Relaxed structures from a DFT study of these cases:
- an N vacancy with added H near the interface of Si3N4 on Si(001)
- an N vacancy near the interface of Si3N4 on Si(001)

They can include metastable forms and reference structures, such as a clean host or a free molecule. Learned potentials proposed many of the starting structures, and made any amorphous part.

A periodic cell (H19N71Si163, charge +2), relaxed in r2SCAN:
253
Lattice="11.5491 0 0 0 11.5491 0 0.5542 0.4135 28.1478" pbc="T T T"
N 6.853 3.528 0.013
Si 6.566 8.945 0.03
N 11.396 5.012 0.086
N 6.559 10.637 0.102
H 0.089 5.983 0.246
N 4.033 3.904 0.468
N 4.159 0.187 0.571
Si 9.708 0.439 0.77
Si 9.922 4.54 0.981
Si 9.718 8.455 0.962
Si 2.478 3.441 1.154
Si 5.64 3.785 1.21
Si 2.555 11.499 1.247
Si 2.816 7.718 1.326
Si 5.654 11.401 1.402
Si 5.215 7.828 1.538
Si 9.964 2.347 2.218
Si 2.126 5.66 2.351
Si 9.766 6.38 2.38
Si 5.883 5.801 2.504
Si 9.632 10.19 2.484
Si 5.996 1.907 2.577
Si 2.161 9.618 2.592
Si 2.27 1.79 2.719
Si 5.722 9.665 2.93
Si 8.036 2.154 3.727
Si 0.183 6.047 3.7
Si 0.201 2.137 3.789
Si 7.87 6.044 3.771
Si 0.093 9.88 3.769
Si 3.968 5.765 3.89
Si 7.824 9.848 3.955
Si 4.152 1.925 4.058
Si 3.844 9.735 4.222
Si 0.178 4.104 5.116
Si 7.928 4.075 5.12
Si 0.162 7.922 5.148
Si 0.161 0.22 5.203
Si 7.894 0.268 5.233
Si 7.853 7.881 5.245
Si 4.047 3.922 5.309
Si 3.957 7.692 5.323
Si 4.006 0.116 5.503
Si 9.826 4.058 6.52
Si 9.806 0.18 6.607
Si 2.062 4.031 6.566
Si 6.023 4.031 6.564
Si 5.933 7.842 6.605
Si 2.019 7.855 6.612
Si 9.805 7.861 6.557
Si 2.01 0.205 6.691
Si 6.014 0.186 6.689
Si 9.809 2.151 7.922
Si 9.81 5.951 7.94
Si 5.976 2.146 7.984
Si 2.038 2.154 7.99
Si 2.056 5.936 7.96
Si 5.966 5.93 7.964
Si 2.066 9.774 7.979
Si 5.971 9.759 7.98
Si 9.804 9.773 7.956
Si 4.008 2.162 9.296
Si 7.907 2.157 9.32
Si 11.683 2.157 9.35
Si 11.708 5.942 9.338
Si 4.008 5.966 9.287
Si 7.888 5.956 9.315
Si 7.883 9.745 9.343
Si 4.017 9.78 9.308
Si 11.71 9.751 9.355
Si 4.014 0.193 10.593
Si 7.888 0.19 10.604
Si 11.714 0.185 10.626
Si 3.998 4.077 10.679
Si 7.878 4.071 10.715
Si 11.714 4.067 10.74
Si 7.871 7.828 10.741
Si 11.726 7.828 10.749
Si 4.014 7.855 10.699
Si 5.946 0.232 11.921
Si 2.101 0.217 11.954
Si 5.915 4.099 12.043
Si 9.794 11.684 11.968
Si 2.109 4.092 12.092
Si 9.794 4.083 12.094
Si 2.119 7.84 12.122
Si 5.917 7.838 12.1
Si 9.794 7.795 12.113
Si 2.137 2.118 13.346
Si 5.879 2.137 13.307
Si 9.794 2.071 13.271
Si 2.076 9.869 13.322
Si 5.983 9.878 13.274
Si 9.8 9.775 13.354
Si 2.138 5.941 13.597
Si 5.883 5.925 13.559
Si 9.799 5.93 13.595
Si 7.839 2.026 14.544
Si 11.721 2.049 14.595
Si 4.05 10.033 14.567
Si 7.865 9.753 14.684
Si 11.716 9.802 14.712
Si 4.019 2.212 14.781
Si 7.808 5.853 14.929
Si 11.763 5.946 14.986
Si 4.025 5.935 15.109
Si 7.854 11.725 15.944
Si 4.14 8.226 15.959
Si 11.645 11.752 16.017
Si 4.029 0.298 16.109
Si 7.836 3.747 16.094
Si 11.687 3.82 16.098
Si 7.798 7.877 16.148
Si 11.862 8.006 16.239
Si 3.985 3.821 16.564
H 9.63 9.823 17.124
Si 9.696 0.697 17.299
Si 9.767 3.163 17.291
Si 9.77 8.335 17.304
Si 2.011 0.281 17.386
Si 2.392 8.716 17.39
Si 6.022 11.694 17.416
Si 5.924 8.518 17.461
Si 6.139 3.188 17.667
Si 1.796 3.359 17.716
N 6.067 10.116 18.188
N 2.153 10.294 18.247
N 6.252 1.534 18.487
N 1.638 1.687 18.469
N 2.791 7.483 18.559
N 5.673 7.34 18.713
H 6.382 6.612 18.762
N 9.751 3.978 18.901
N 1.294 4.578 18.92
H 11.599 7.307 18.91
H 6.771 10.085 18.936
N 6.575 4.287 18.984
N 3.973 5.096 19.425
Si 4.195 6.825 19.393
Si 9.978 11.188 19.421
N 11.198 9.939 19.451
Si 1.371 7.439 19.551
Si 9.889 8.742 19.61
Si 8.156 4.042 19.704
Si 11.3 4.274 19.724
Si 1.315 10.223 19.793
Si 0.841 1.416 20.047
N 8.813 10.1 20.131
Si 5.259 4.211 20.212
Si 2.42 4.978 20.245
N 10.739 0.883 20.269
Si 6.312 1.644 20.28
H 10.121 1.663 20.465
N 1.699 8.82 20.573
N 4.912 2.596 20.692
N 7.71 2.623 20.69
N 0.512 2.975 20.658
N 1.731 6.42 20.814
H 4.096 9.955 20.822
N 1.727 11.624 20.82
N 9.34 7.769 20.965
H 6.218 8.575 21.024
N 8.365 5.051 21.103
N 10.944 5.111 21.248
N 4.195 7.175 21.166
N 5.916 0.477 21.494
Si 2.641 7.786 21.529
H 6.519 5.652 21.557
Si 8.408 9.214 21.583
N 5.735 5.017 21.671
Si 9.57 6.169 21.672
N 6.698 9.149 21.715
N 3.027 4.525 21.822
N 4.048 10.081 21.836
Si 8.239 3.599 22.025
Si 11.214 3.57 22.003
Si 4.557 1.624 22.159
Si 4.301 5.746 22.213
Si 2.881 11.346 22.185
Si 5.737 10.474 22.254
N 9.782 2.829 22.389
H 11.614 8.738 22.459
H 0.654 1.914 22.835
Si 2.692 3.169 22.782
H 11.095 11.389 22.785
N 11.322 7.96 23.039
N 2.439 8.022 23.133
N 0.848 2.873 23.163
N 9.011 9.545 23.218
N 9.288 6.416 23.412
N 7.97 3.794 23.741
N 8.216 0.935 23.833
N 5.285 1.908 23.799
Si 9.836 8.08 23.826
N 2.189 10.803 23.786
N 10.946 11.519 23.785
Si 9.092 2.407 23.905
N 4.224 5.932 23.928
Si 1.107 7.394 23.914
N 6.072 10.749 23.969
N 1.322 5.738 24.09
Si 9.249 11.079 24.158
H 4.466 7.859 24.275
Si 2.707 9.185 24.338
Si 6.544 0.832 24.388
N 3.039 3.525 24.403
Si 8.393 5.326 24.483
H 0.588 5.287 24.636
N 4.329 8.76 24.725
Si 2.819 5.209 24.752
Si 0.864 11.48 24.756
Si 12 2.695 24.899
N 7.042 6.287 24.889
Si 5.502 5.607 25.024
N 10.29 2.49 25.061
Si 4.439 2.759 25.075
N 1.416 8.382 25.323
Si 5.579 9.734 25.281
N 1.325 1.437 25.531
N 10.111 8.378 25.551
N 5.234 4.101 25.781
N 8.831 10.828 25.836
N 11.956 4.054 25.901
N 9.128 4.881 26.01
N 6.57 0.978 26.143
N 11.94 10.671 26.133
Si 10.3 3.708 26.248
N 3.921 1.721 26.348
N 6.995 8.825 26.281
Si 11.68 8.998 26.259
Si 8.834 9.217 26.345
Si 6.772 7.059 26.449
N 2.812 5.326 26.492
N 4.75 10.559 26.499
N 5.206 6.479 26.583
Si 5.042 0.607 26.99
Si 2.314 1.69 26.967
H 4.044 10.012 26.974
Si 8 11.931 26.995
Si 4.445 5.028 27.071
Si 1.424 4.558 27.17
H 10.263 3.243 27.631
Si 8.586 5.076 27.683
N 7.804 6.579 27.692
Si 12.005 11.044 27.815
N 9.034 1.321 27.873
N 2.047 3.161 27.948
H 2.981 8.316 28.046
N 11.608 9.225 28.024
N 2.033 11.862 28.015
H 7.733 2.97 28.089
H 8.403 7.31 28.064
N 8.851 9.001 28.057

A periodic cell (H19N71Si163, charge -2), relaxed in r2SCAN:
253
Lattice="11.5491 0 0 0 11.5491 0 0.5542 0.4135 28.1478" pbc="T T T"
N 6.865 3.549 0.018
Si 6.568 8.956 0.038
N 11.404 5.052 0.108
N 6.536 10.643 0.077
H 0.183 5.97 0.382
N 4.149 0.221 0.534
N 4.053 3.894 0.459
Si 9.698 0.478 0.774
Si 9.922 4.591 0.999
Si 9.729 8.498 0.959
Si 2.489 3.454 1.154
Si 5.653 3.797 1.222
Si 2.541 11.525 1.215
Si 2.824 7.73 1.316
Si 5.637 11.42 1.384
Si 5.215 7.834 1.532
Si 9.963 2.386 2.209
Si 2.144 5.671 2.346
Si 9.78 6.428 2.379
Si 5.894 5.814 2.507
Si 9.643 10.234 2.468
Si 5.994 1.913 2.571
Si 2.163 9.643 2.557
Si 2.262 1.797 2.7
Si 5.721 9.685 2.906
Si 8.036 2.169 3.716
Si 0.196 6.063 3.701
Si 0.196 2.15 3.781
Si 7.881 6.063 3.767
Si 0.107 9.891 3.76
Si 3.977 5.784 3.89
Si 7.831 9.86 3.93
Si 4.143 1.937 4.044
Si 3.844 9.738 4.2
Si 0.191 4.113 5.107
Si 7.937 4.087 5.114
Si 0.18 7.934 5.146
Si 0.168 0.228 5.196
Si 7.899 0.276 5.218
Si 7.857 7.903 5.237
Si 4.05 3.932 5.302
Si 3.951 7.712 5.324
Si 4.008 0.124 5.481
Si 9.838 4.062 6.515
Si 9.811 0.183 6.598
Si 2.069 4.032 6.57
Si 6.026 4.042 6.56
Si 2.025 7.849 6.626
Si 5.935 7.85 6.601
Si 9.815 7.867 6.551
Si 2.019 0.2 6.686
Si 6.014 0.193 6.676
Si 9.822 2.153 7.91
Si 9.817 5.955 7.93
Si 9.805 9.776 7.944
Si 2.057 2.151 7.986
Si 5.984 2.153 7.974
Si 2.063 5.932 7.968
Si 5.972 5.94 7.959
Si 2.07 9.773 7.981
Si 5.971 9.768 7.972
Si 11.698 2.149 9.347
Si 4.023 2.154 9.302
Si 7.921 2.157 9.311
Si 11.713 5.937 9.339
Si 4.018 5.957 9.297
Si 7.894 5.957 9.312
Si 7.885 9.748 9.337
Si 4.02 9.777 9.314
Si 11.71 9.753 9.352
Si 4.027 0.188 10.608
Si 7.897 0.191 10.603
Si 11.72 0.179 10.637
Si 4.016 4.068 10.694
Si 7.89 4.07 10.716
Si 11.724 4.06 10.743
Si 4.018 7.849 10.711
Si 7.871 7.828 10.745
Si 11.725 7.827 10.748
Si 5.963 0.224 11.928
Si 2.11 0.21 11.966
Si 9.798 11.682 11.974
Si 2.118 4.084 12.096
Si 5.936 4.086 12.052
Si 9.805 4.073 12.093
Si 2.114 7.836 12.121
Si 5.923 7.829 12.11
Si 9.796 7.791 12.11
Si 5.891 2.127 13.321
Si 9.799 2.065 13.283
Si 2.091 9.859 13.333
Si 5.997 9.87 13.284
Si 2.143 2.111 13.361
Si 9.808 9.767 13.36
Si 2.138 5.939 13.598
Si 5.889 5.912 13.569
Si 9.808 5.923 13.592
Si 7.852 2.012 14.562
Si 11.722 2.043 14.609
Si 4.065 10.023 14.579
Si 7.881 9.739 14.693
Si 11.729 9.802 14.72
Si 4.027 2.199 14.792
Si 7.819 5.84 14.936
Si 11.762 5.941 14.996
Si 4.022 5.924 15.118
Si 4.151 8.211 15.969
Si 7.868 11.707 15.963
Si 11.661 11.745 16.037
Si 4.028 0.289 16.125
Si 7.833 3.741 16.107
Si 11.686 3.812 16.115
Si 7.804 7.865 16.163
Si 0.327 8 16.245
Si 3.975 3.803 16.571
H 9.635 9.822 17.167
Si 9.708 0.693 17.316
Si 9.766 3.147 17.298
Si 9.783 8.331 17.304
Si 2.021 0.275 17.403
Si 2.402 8.707 17.391
Si 6.028 11.666 17.404
Si 5.93 8.495 17.471
Si 6.123 3.18 17.652
Si 1.785 3.341 17.73
N 6.067 10.095 18.208
N 2.179 10.283 18.265
N 6.263 1.513 18.479
N 1.637 1.677 18.507
N 2.799 7.461 18.567
N 5.678 7.314 18.735
H 6.372 6.571 18.755
N 9.741 3.962 18.911
N 1.277 4.558 18.944
H 11.603 7.311 18.92
H 6.809 10.069 18.917
N 6.548 4.263 18.995
N 3.963 5.061 19.444
Si 4.196 6.794 19.401
Si 10.007 11.184 19.434
N 11.227 9.933 19.468
Si 1.38 7.433 19.553
Si 9.922 8.733 19.603
Si 8.145 4.037 19.696
Si 11.285 4.249 19.755
Si 1.35 10.22 19.805
Si 0.859 1.408 20.1
N 8.835 10.086 20.131
Si 6.354 1.615 20.239
Si 5.242 4.161 20.232
N 10.762 0.847 20.329
Si 2.402 4.964 20.256
H 10.147 1.613 20.585
N 1.724 8.809 20.576
N 4.928 2.53 20.727
N 7.702 2.623 20.677
N 0.5 2.963 20.705
N 1.715 6.411 20.823
H 4.104 9.835 20.843
N 1.78 11.614 20.826
N 9.368 7.757 20.961
H 6.258 8.511 21.012
N 8.333 5.054 21.099
N 10.908 5.092 21.247
N 4.189 7.146 21.176
N 6.043 0.408 21.458
Si 2.636 7.762 21.541
H 6.506 5.604 21.557
Si 8.441 9.192 21.574
N 5.72 4.975 21.686
Si 9.565 6.152 21.661
N 6.733 9.079 21.712
N 3.03 4.509 21.819
N 4.097 10.062 21.837
Si 11.168 3.541 22.049
Si 8.213 3.596 22.021
Si 4.731 1.457 22.117
Si 4.288 5.716 22.221
Si 5.785 10.412 22.233
Si 2.961 11.37 22.169
H 2.647 2.065 22.265
N 9.72 2.793 22.37
H 11.619 8.758 22.477
H 11.047 11.607 22.749
Si 2.342 3.365 22.853
N 11.338 7.977 23.059
N 2.447 8.062 23.135
N 9.016 9.544 23.212
N 0.692 3.259 23.29
N 9.289 6.422 23.404
N 7.948 3.812 23.737
N 8.208 0.932 23.825
N 5.305 1.904 23.754
Si 9.843 8.084 23.825
N 2.229 10.863 23.773
N 10.935 11.548 23.763
Si 9.068 2.416 23.906
N 4.231 5.955 23.931
Si 1.128 7.447 23.947
N 6.088 10.736 23.949
Si 9.26 11.088 24.147
N 1.364 5.812 24.165
H 4.457 7.87 24.265
Si 2.724 9.245 24.323
Si 6.553 0.822 24.38
N 3.049 3.558 24.37
Si 8.39 5.339 24.48
H 0.604 5.299 24.603
N 4.334 8.768 24.724
Si 0.865 11.555 24.71
Si 2.844 5.236 24.79
Si 11.926 2.769 24.869
N 7.042 6.309 24.876
Si 4.429 2.768 25.013
Si 5.511 5.614 25.018
N 10.227 2.509 25.092
N 1.436 8.465 25.326
Si 5.588 9.735 25.275
N 1.304 1.516 25.479
N 10.118 8.402 25.545
N 5.233 4.097 25.749
N 8.825 10.838 25.822
N 11.906 4.074 25.968
N 9.108 4.912 26.01
N 6.563 0.988 26.124
N 11.92 10.743 26.091
Si 11.682 9.069 26.241
N 3.91 1.73 26.286
Si 10.259 3.72 26.279
N 6.993 8.834 26.265
Si 8.833 9.23 26.341
Si 6.773 7.071 26.443
N 2.825 5.329 26.518
N 4.743 10.579 26.467
N 5.217 6.467 26.579
Si 2.301 1.731 26.92
Si 5.027 0.628 26.963
H 4.044 10.03 26.951
Si 7.992 11.939 26.99
Si 4.46 5.012 27.07
Si 1.41 4.577 27.19
H 10.157 3.251 27.653
Si 8.593 5.107 27.692
N 7.802 6.605 27.687
Si 11.989 11.111 27.782
N 9.012 1.329 27.871
N 2.063 3.178 27.937
H 2.989 8.322 28.032
N 8.851 9.022 28.049
N 11.599 9.294 27.995
N 2.031 11.897 27.965
H 7.756 2.994 28.1
H 8.397 7.338 28.064

A periodic cell (H19N71Si163, charge +1, net moment 1 μB), relaxed in r2SCAN:
253
Lattice="11.5491 0 0 0 11.5491 0 0.5542 0.4135 28.1478" pbc="T T T"
N 6.862 3.528 0.023
N 11.398 5.021 0.082
Si 6.571 8.949 0.058
N 6.545 10.639 0.104
H 0.122 5.975 0.287
N 4.047 3.926 0.48
N 4.154 0.206 0.572
Si 9.71 0.453 0.789
Si 9.93 4.544 0.985
Si 9.723 8.464 0.978
Si 2.485 3.454 1.157
Si 5.654 3.793 1.224
Si 2.544 11.511 1.242
Si 2.816 7.723 1.325
Si 5.646 11.411 1.413
Si 5.212 7.827 1.547
Si 9.97 2.358 2.218
Si 2.128 5.662 2.345
Si 9.77 6.383 2.373
Si 5.891 5.805 2.513
Si 9.634 10.205 2.482
Si 5.996 1.911 2.581
Si 2.163 9.632 2.578
Si 2.266 1.797 2.709
Si 5.722 9.674 2.928
Si 8.039 2.158 3.727
Si 0.185 6.054 3.7
Si 0.2 2.143 3.791
Si 7.877 6.05 3.774
Si 0.1 9.883 3.769
Si 3.968 5.77 3.888
Si 7.828 9.849 3.953
Si 4.147 1.927 4.057
Si 3.843 9.733 4.218
Si 0.181 4.107 5.109
Si 7.93 4.077 5.116
Si 0.165 7.925 5.141
Si 0.165 0.221 5.198
Si 7.894 0.269 5.228
Si 7.854 7.887 5.242
Si 4.046 3.926 5.301
Si 3.949 7.7 5.317
Si 4.005 0.119 5.494
Si 9.827 4.06 6.516
Si 9.809 0.179 6.603
Si 2.061 4.032 6.562
Si 6.019 4.032 6.558
Si 2.02 7.848 6.612
Si 5.93 7.84 6.598
Si 9.809 7.86 6.554
Si 2.013 0.202 6.689
Si 6.012 0.186 6.685
Si 9.81 2.152 7.915
Si 9.81 5.95 7.934
Si 5.975 2.149 7.978
Si 2.037 2.155 7.984
Si 2.051 5.933 7.958
Si 5.966 5.933 7.956
Si 2.064 9.767 7.975
Si 5.969 9.756 7.974
Si 9.804 9.769 7.952
Si 4.006 2.158 9.291
Si 7.908 2.154 9.313
Si 11.684 2.154 9.346
Si 11.708 5.935 9.335
Si 4.006 5.96 9.283
Si 7.885 5.952 9.309
Si 7.881 9.742 9.339
Si 4.016 9.777 9.305
Si 11.713 9.748 9.352
Si 4.013 0.19 10.591
Si 7.888 0.188 10.598
Si 11.71 0.18 10.623
Si 3.996 4.074 10.677
Si 7.878 4.071 10.71
Si 11.71 4.064 10.739
Si 4.011 7.849 10.696
Si 7.869 7.822 10.737
Si 11.72 7.82 10.745
Si 5.947 0.229 11.916
Si 2.099 0.211 11.951
Si 5.914 4.09 12.037
Si 9.793 11.679 11.964
Si 2.107 4.084 12.09
Si 9.792 4.076 12.089
Si 2.114 7.835 12.116
Si 5.915 7.834 12.096
Si 9.79 7.789 12.108
Si 2.137 2.109 13.347
Si 5.881 2.133 13.306
Si 9.796 2.065 13.265
Si 2.07 9.861 13.32
Si 5.977 9.877 13.271
Si 9.791 9.766 13.351
Si 2.134 5.934 13.594
Si 5.881 5.917 13.554
Si 9.796 5.922 13.592
Si 7.846 2.023 14.532
Si 11.718 2.035 14.589
Si 4.044 10.026 14.558
Si 7.86 9.749 14.677
Si 11.706 9.789 14.705
Si 4.021 2.201 14.777
Si 7.805 5.849 14.92
Si 11.758 5.931 14.981
Si 4.022 5.931 15.101
Si 7.845 11.726 15.934
Si 4.131 8.223 15.957
Si 11.638 11.736 16.013
Si 4.014 0.288 16.107
Si 7.852 3.745 16.082
Si 11.7 3.801 16.098
Si 7.775 7.873 16.142
Si 11.843 7.987 16.232
Si 3.983 3.814 16.556
H 9.616 9.802 17.137
Si 9.685 0.687 17.287
Si 9.78 3.153 17.285
Si 9.748 8.312 17.295
Si 1.997 0.258 17.374
Si 2.367 8.69 17.369
Si 6.013 11.699 17.386
Si 5.914 8.534 17.455
Si 6.145 3.217 17.638
Si 1.801 3.328 17.721
N 6.064 10.133 18.187
N 2.134 10.265 18.234
N 6.238 1.548 18.467
N 1.635 1.651 18.479
N 2.777 7.474 18.558
N 5.67 7.381 18.737
H 6.383 6.657 18.782
N 9.78 3.975 18.892
N 1.318 4.551 18.932
H 11.584 7.264 18.905
H 6.817 10.099 18.885
N 6.615 4.317 18.961
N 4 5.127 19.423
Si 4.189 6.859 19.397
N 11.163 9.9 19.426
Si 9.953 11.162 19.398
Si 1.357 7.404 19.541
Si 9.852 8.711 19.601
Si 8.196 4.05 19.682
Si 11.318 4.25 19.749
Si 1.273 10.172 19.749
Si 0.808 1.382 20.042
N 8.786 10.077 20.123
Si 6.347 1.675 20.218
Si 5.324 4.301 20.186
Si 2.447 4.967 20.233
N 10.712 0.845 20.264
H 10.098 1.623 20.484
N 7.746 2.616 20.649
N 0.519 2.933 20.648
N 1.668 8.793 20.573
N 4.991 2.687 20.695
N 1.722 6.39 20.811
H 4.083 10.003 20.824
N 1.672 11.557 20.797
N 9.325 7.752 20.976
H 6.193 8.679 20.981
N 8.388 5.035 21.096
N 4.17 7.205 21.175
N 10.956 5.063 21.267
N 5.903 0.554 21.517
Si 2.593 7.749 21.536
H 6.573 5.704 21.593
Si 8.393 9.209 21.59
N 5.77 5.089 21.66
Si 9.6 6.142 21.679
N 6.669 9.21 21.71
N 3.08 4.524 21.809
N 4.037 10.175 21.829
Si 11.254 3.483 22.032
Si 8.291 3.575 22.004
Si 4.84 1.822 22.178
Si 4.325 5.781 22.219
Si 2.675 11.166 22.173
Si 5.719 10.524 22.282
H 3.35 1.037 22.368
N 9.79 2.762 22.365
H 11.598 8.763 22.494
H 11.027 11.575 22.779
Si 2.531 3.329 22.858
N 2.427 8.042 23.136
N 11.314 7.966 23.052
N 0.863 3.046 23.193
N 8.981 9.527 23.229
N 9.301 6.402 23.416
N 7.996 3.786 23.715
N 8.215 0.929 23.841
N 5.355 1.984 23.827
Si 9.823 8.071 23.836
N 2.125 10.768 23.789
N 10.908 11.511 23.791
Si 9.116 2.394 23.897
N 4.252 5.961 23.935
Si 1.099 7.41 23.934
N 6.045 10.789 23.989
N 1.367 5.772 24.112
Si 9.238 11.066 24.17
H 4.472 7.878 24.264
Si 6.576 0.846 24.433
N 3.084 3.568 24.423
Si 2.694 9.175 24.372
Si 8.411 5.309 24.486
H 0.63 5.26 24.598
N 4.329 8.776 24.718
Si 12.018 2.728 24.828
Si 2.85 5.258 24.792
Si 0.814 11.517 24.755
N 7.068 6.287 24.897
N 10.309 2.498 25.046
Si 5.524 5.63 25.041
Si 4.458 2.8 25.109
N 1.412 8.393 25.345
Si 5.576 9.742 25.3
N 1.331 1.46 25.498
N 10.103 8.386 25.557
N 5.254 4.131 25.809
N 8.817 10.831 25.844
N 11.973 4.061 25.897
N 9.136 4.858 26.011
N 11.913 10.694 26.13
N 6.572 0.996 26.167
Si 10.329 3.696 26.247
N 3.928 1.724 26.329
N 6.994 8.833 26.279
Si 11.668 9.018 26.271
Si 8.828 9.222 26.359
N 2.829 5.361 26.521
Si 6.797 7.07 26.456
N 4.735 10.571 26.501
N 5.222 6.51 26.586
Si 2.308 1.703 26.947
Si 5.039 0.616 27.005
H 4.073 10.011 27.022
Si 8.004 11.934 27.021
Si 4.462 5.065 27.099
Si 1.427 4.567 27.17
H 10.295 3.224 27.626
Si 8.603 5.066 27.684
N 7.832 6.578 27.685
Si 11.997 11.069 27.817
N 9.036 1.327 27.883
N 2.07 3.172 27.933
H 2.993 8.326 28.041
N 11.605 9.245 28.026
N 2.035 11.873 27.992
H 7.752 2.972 28.116
H 8.414 7.304 28.09
N 8.85 9.009 28.067
